Simulation summary

tetragonal potassium indium sulfide (KInS2) in I-4m2, tetragonal | r2SCAN | unit-cell parameter a: 3.876 Å | lattice parameter c: 13.91 Å | density: 3.464 g/cm3 | mean NN distance: 2.700 Å
orthorhombic Hg3Se2Te in Imm2, orthorhombic | HSE06 | formation energy: -0.29 eV atom⁻¹
monoclinic BeZn3At8 in C2, monoclinic | r2SCAN+D3(BJ) | density: 6.494 g/cm3 | mean NN distance: 2.643 Å | unit-cell parameter a: 9.069 Å | unit cell dimension b: 11.72 Å | lattice parameter c: 9.077 Å | lattice parameter β (conventional cell): 92.67 °
NbW2MoB4 in Amm2 | PBEsol | Debye temperature from elastic wave velocities: 635.0 K
monoclinic SiSn in Cm, monoclinic, at 6 GPa | PBEsol+D3(BJ) | volume: 24.1 Å³ per atom
cubic Zr-Ni-Sn compound ZrNi4Sn in F-43m, cubic, on the lattice of ZrNi4Zn | r2SCAN | resistivity ρ at 300 K: 48.5 micro-ohm cm
monoclinic lithium aluminum rhodium oxide (Li2AlRhO4) in P2/m, monoclinic | PBEsol | theoretical E_gap: 1.46 eV
orthorhombic Ba4P2O in Cmce, orthorhombic, +0.5% biaxial strain in the (001) plane | r2SCAN | volume: 32.1 Å³ per atom